Calculated properties

We ran SevenNet-l3i5 (machine-learned potential) on a 2D sheet of In2GaSe2S and found that its enthalpy of mixing from the two-dimensional end members In3Se2S and Ga3Se2S of the same structure type is 11.76 meV atom⁻¹.